Simulation summary

an As dangling bond (back-bonded to two Ga and one In) near the Al2O3/In0.5Ga0.5As(110) interface (1.0 Å deep in In0.5Ga0.5As from interface 2, the bottom (110) face of In0.5Ga0.5As in contact with Al2O3) was studied in DFT-HSE06 (remark: one site in one model; one charge is only metastable; this method failed its lab check on Si and SiC), where its defect transition level (0/-1) above EV of In0.5Ga0.5As equals -0.12 eV, its (0/-1) charge transition level below the CBM of In0.5Ga0.5As equals 0.64 eV, its Et − Ev (0/-1), a-Al2O3 equals 3.16 eV and its thermodynamic transition level (0/-1), energy below the conduction band minimum of amorphous Al2O3 equals 2.28 eV.